formula & system & functional & remark & decadic logarithm of the rate coefficient in s⁻¹ for reaction out of the adsorbed state at 250 °C \\
\hline
amorphous Si3N4 with 4.3 NH2 and 4.3 NH per nm² & reaction Mo(CO)6 → MoC6O6(NH2)* (in which the surface's Si-N bond parts, with what it took from the surface in brackets) at a full inhibitor layer of 2,2,6,6-tetramethyl-3,5-heptanedione (enol) (bound by Hthd + NH2* → C11H19O2* + NH3; 1.7 per nm²), less one molecule per cell,, 1.16 nm² cell, gas at 10 Pa & transition-state theory on HSE06-D3(BJ)//r2SCAN+rVV10 & not checked against measurements; its edge-sharing tetrahedra may be unusually reactive; one patch of a glass that a learned potential made; the reference layer relaxed to a lower form; the slab has a lower form; with estimated vibrations & -3.1 \\
a-HfO$_{2}$ slab with 6.7 surface OH per nm² & reaction [C4H9S]* + HfCp2Me2 → Me* + [C4H9S]Hf(C5H5)2Me (HfCp2Me2 = bis(cyclopentadienyl)dimethylhafnium) at a full inhibitor layer of butanethiol (bound by BuSH + OH* → C4H9S* + H2O; 3.3 per nm²), less one molecule per cell,, lateral cell area 1.19 nm², under 10 Pa of gas & transition-state theory on ωB97M-V//r2SCAN+rVV10 & not checked against measurements; an unconfirmed saddle; one patch of a glass that a learned potential made; with estimated vibrations & 0.7 \\
H/Si(100)-(2×1) at one H per dimer atom & reaction Si-H* + Hf(MeCp)2Me(OMe) → Si-Hf(MeCp)2Me* + MeOH (Hf(MeCp)2Me(OMe) = methoxo(methyl)bis(methylcyclopentadienyl)hafnium), lateral cell area 1.18 nm², under 10 Pa of gas & transition-state theory on ωB97M-V//r2SCAN+rVV10 & r2SCAN+rVV10 missed its lab check on sticking probabilities; a lower path may exist; the saddle may be that of another motion; with estimated vibrations & -3.5 \\
a-SiO$_{2}$ slab with 4.1 surface OH per nm² & reaction [C2H3O2]* + HfI4 → I* + [C2H3O2]HfI3 at a full inhibitor layer of acetic acid (bound by AcOH + OH* → C2H3O2* + H2O; 3.4 per nm²), lateral cell area 1.45 nm², under 10 Pa of gas & transition-state theory on optB88-vdW//r2SCAN+rVV10 & not checked against measurements; one patch of a glass that a learned potential made; the slab has a lower form; with estimated vibrations & -4.7 \\
Cu (111), bare & reaction Ru(EtCp)2 → Ru(EtCp)* + EtCp* (Ru(EtCp)2 = bis(ethylcyclopentadienyl)ruthenium) at a full inhibitor layer of methanesulfonic acid (bound by MeSO3H → CH3SO3* + ½ H2; 5.4 per nm²), less one molecule per cell,, lateral cell area 1.48 nm², under 10 Pa of gas & transition-state theory on rev-vdW-DF2//r2SCAN+rVV10 & not checked against measurements; a surface atom is drawn up, over an unknown barrier; from a constrained structure, not a true saddle; the inhibitors move aside, over an unknown barrier; the reference layer relaxed to a lower form; with estimated vibrations & -11.8 \\
bare Ru(0001) & reaction Zr(NMe2)4 → Zr(NMe2)3* + NMe2* (Zr(NMe2)4 = tetrakis(dimethylamido)zirconium), 1.01 nm² cell, gas at 10 Pa & transition-state theory on rev-vdW-DF2//r2SCAN+rVV10 & this method missed its lab check on sticking probabilities; crowded by its periodic images; with estimated vibrations & 7.4 \\
a-Si$_{2}$N$_{2}$O surface with 1.7 NH$_{2}$ nm⁻², 3.4 OH nm⁻² and 3.4 NH nm⁻² & reaction N-H* + Ru(tmm)(CO)3 → N-Ru(CO)3(tmm·H)* (Ru(tmm)(CO)3 = tricarbonyl(trimethylenemethane)ruthenium), lateral cell area 1.18 nm², under 10 Pa of gas & transition-state theory on optB88-vdW//r2SCAN+rVV10 & r2SCAN+rVV10 missed its lab check on sticking probabilities; a lower path may exist; its edge-sharing tetrahedra may be unusually reactive; one patch of a glass that a learned potential made; the slab has a lower form; with estimated vibrations & -1.0 \\
a-Al$_{2}$O$_{3}$ slab with 7.2 surface OH per nm² & reaction ethanedithiol → C2H5S2* + H* (by S-H scission; ethanedithiol = 1,2-ethanedithiol), lateral cell area 1.11 nm², under 10 Pa of gas & transition-state theory on HSE06-D3(BJ)//r2SCAN+rVV10 & r2SCAN+rVV10 missed its lab check on sticking probabilities; one patch of a glass that a learned potential made; the slab has a lower form; with estimated vibrations & 5.2 \\
bare W(110) & reaction HfI4 → HfI3* + I* at a full inhibitor layer of acetylacetone (enol) (bound by Hacac → C5H7O2* + ½ H2; 2.7 per nm²), 1.48 nm² cell, gas at 10 Pa & transition-state theory on rev-vdW-DF2//r2SCAN+rVV10 & not checked against measurements; from a constrained structure, not a true saddle; with estimated vibrations & -4.1 \\
Cu$_{2}$O(100) model of the Cu native oxide, with 5.6 bridging OH sites per nm² & reaction [C6H6N]* + Ru(EtCp)2 → EtCp* + [C6H6N]Ru(EtCp) (Ru(EtCp)2 = bis(ethylcyclopentadienyl)ruthenium) at a full inhibitor layer of aniline (bound by aniline + OH* → C6H6N* + H2O; 4.2 per nm²), lateral cell area 1.43 nm², under 10 Pa of gas & transition-state theory on HSE06-D3(BJ)//r2SCAN+rVV10 & not checked against measurements; a surface atom is drawn up, over an unknown barrier; from a constrained structure, not a true saddle; with estimated vibrations & -44.5 \\
bare C54-phase TiSi$_{2}$(001) & reaction Hacac → C5H7O2* + H* (by C-H scission, with further changes of bonds; Hacac = acetylacetone (enol)), lateral cell area 1.57 nm², under 10 Pa of gas & transition-state theory on rev-vdW-DF2//r2SCAN+rVV10 & this method missed its lab check on sticking probabilities; the slab has a lower form; with estimated vibrations & -0.3 \\
Pt (111), bare & reaction EtOH → OEt* + H* (by O-H scission; EtOH = ethanol), lateral cell area 1.07 nm², under 10 Pa of gas & transition-state theory on rev-vdW-DF2//r2SCAN+rVV10 & this method missed its lab check on sticking probabilities; its electronic state is in doubt; with estimated vibrations & 5.9 \\
pristine (100) surface of TiN & reaction InMe3 → C3H8In* + H* (by C-H scission, with the H going to the surface's N; InMe3 = trimethylindium), lateral cell area 1.16 nm², under 10 Pa of gas & transition-state theory on optB88-vdW//r2SCAN+rVV10 & r2SCAN+rVV10 missed its lab check on sticking probabilities; with estimated vibrations & 1.0 \\
Co (0001), bare & reaction [C2H5O]* + Ru(EtCp)2 → EtCp* + [C2H5O]Ru(EtCp) (Ru(EtCp)2 = bis(ethylcyclopentadienyl)ruthenium) at a full inhibitor layer of ethanol (bound by EtOH → C2H5O* + ½ H2; 5.4 per nm²), lateral cell area 1.47 nm², under 10 Pa of gas & transition-state theory on rev-vdW-DF2//r2SCAN+rVV10 & not checked against measurements; a higher saddle may lie on the way; an inhibitor lifts off the surface, over an unknown barrier; an unconfirmed saddle; with estimated vibrations & -18.2 \\
amorphous Ta2O5 with 4.7 OH per nm² & reaction BuPO3H2 → O2P(OH)Bu* + H* (by O-H scission; BuPO3H2 = butylphosphonic acid), 1.27 nm² cell, gas at 10 Pa & transition-state theory on HSE06-D3(BJ)//r2SCAN+rVV10 & r2SCAN+rVV10 missed its lab check on sticking probabilities; one patch of a glass that a learned potential made; the slab has a lower form; with estimated vibrations & 11.0 \\
bare Mo(110) & reaction Mo(PhEt)2 → Mo(PhEt)* + PhEt* (Mo(PhEt)2 = bis(ethylbenzene)molybdenum) at a full inhibitor layer of acetylacetone (enol) (bound by Hacac → C5H7O2* + ½ H2; 3.3 per nm²), 1.54 nm² cell, gas at 10 Pa & transition-state theory on optB88-vdW//r2SCAN+rVV10 & not checked against measurements; a structure isn't fully relaxed; from a constrained structure, not a true saddle; its electronic state is in doubt; the inhibitors move aside, over an unknown barrier; with estimated vibrations & -70.3 \\
hydroxylated monoclinic ZrO$_{2}$($\bar{1}$11) facet bearing 4.5 bridging OH groups per square nanometer & reaction O-H* + Hf(NEtMe)4 → O-Hf(NEtMe)3* + HNEtMe (Hf(NEtMe)4 = tetrakis(ethylmethylamido)hafnium), lateral cell area 1.33 nm², under 10 Pa of gas & transition-state theory on ωB97M-V//r2SCAN+rVV10 & r2SCAN+rVV10 missed its lab check on sticking probabilities; includes a rearrangement of the surface; with estimated vibrations & 10.3 \\
amorphous WO$_{3}$ slab with a surface OH density of 4.1 per nm², modeling the native oxide on tungsten & reaction Hf(OiPr)4 → Hf(OiPr)3* + OiPr* (Hf(OiPr)4 = tetraisopropoxohafnium), lateral cell area 1.46 nm², under 10 Pa of gas & transition-state theory on HSE06-D3(BJ)//r2SCAN+rVV10 & r2SCAN+rVV10 missed its lab check on sticking probabilities; one patch of a glass that a learned potential made; with estimated vibrations & 9.0 \\
a-TiO$_{2}$ slab with 4.1 surface OH per nm² & reaction O-[C6H11]* + HfCl4 → O-HfCl3* + [C6H11]Cl at a full inhibitor layer of 3-hexyne (bound by hexyne + H* → C6H11*; 2.7 per nm²), less one molecule per cell,, lateral cell area 1.46 nm², under 10 Pa of gas & transition-state theory on HSE06-D3(BJ)//r2SCAN+rVV10 & not checked against measurements; from a constrained structure, not a true saddle; one patch of a glass that a learned potential made; with estimated vibrations & -10.4 \\